## Na3Np2Se6V [C2/m, No. 12]
r2SCAN results
Np atomic magnetic moment μ(Np): 3.52 Bohr magnetons
V atomic magnetic moment μ(V): 2.42 Bohr magnetons

## ClHgKO [Pmma, No. 51]
r²SCAN+rVV10 results
distance to the convex hull: 85 meV per atom
atomisation energy per atom: 2.74 eV/atom
density: 4.58 g/cc
heat of formation with spin-orbit effects included: -1.286 eV/atom

## BaO3V [Pm-3m, No. 221]
HSE06 results
electron effective mass: 0.53 m0

## EuGeHgSe4 [Ama2, No. 40]
r²SCAN+rVV10 results
cell volume per atom: 26.9 Å³/atom

## Al2Li3NiO6 [P-1, No. 2]
r²SCAN+U shifted to the HSE06 gap results
refractive index at 589 nm in a direction 45° from the b axis: 1.83
n (λ = 589 nm, E along another direction 45° from b): 2.02
n at 589 nm along the indicatrix axis 29° from the crystallographic c axis: 2.15

## C8H6N2O2 [P-1, No. 2]
r²SCAN+rVV10 results
stiffness coefficient c45: -2.0 GPa
stiffness coefficient c46: -3.2 GPa
stiffness coefficient c56: 4.2 GPa

## tetragonal CsN3
r2SCAN results
mean net atomic charge of Cs from Bader analysis: 0.88 e
mean net atomic charge of N from Bader analysis: -0.29 e

## MgAu4Al2 [P63/mmc]
r2SCAN results
plasma energy ħω_p: 6.42 eV
RMS Fermi velocity: 11.5 ×10⁵ m/s
product of resistivity and mean free path: 14.5 ×10⁻¹⁶ Ω m²
ħω_p,min: 5.68 eV
maximum plasma energy ħω_p: 6.76 eV
resistivity × MFP along the best axis: 13.2 ×10⁻¹⁶ Ω m²

## YPd2Ga2 [I4/mmm]
r2SCAN results
ratio of absorption cross-section to particle volume for a small sphere suspended in water at wavelengths of 400 to 700 nm: 32 μm²/μm³
ratio of absorption cross-section to particle volume for a small sphere suspended in water at wavelengths of 700 to 1350 nm: 4.0 μm²/μm³

## Pd6PtZn2 [P42/mnm]
r2SCAN results
resistivity–mean free path product along the worst axis: 19.8 ×10⁻¹⁶ Ω m²
transport spin polarization: 25 %

## Al4AuCu3La2 [P-4m2, No. 115]
r2SCAN results
hyperbolic bandwidth: 0.00 eV
average imaginary part of the interband relative permittivity (800–2500 nm): 33

## SbU [R-3m, No. 166]
r²SCAN+rVV10 results
ΔEf: -0.66 eV/atom
lab value: SbU (Fm-3m): formation enthalpy = -138.5 kJ/mol, or -0.7177 eV/atom (298.15 K, direct reaction calorimetry)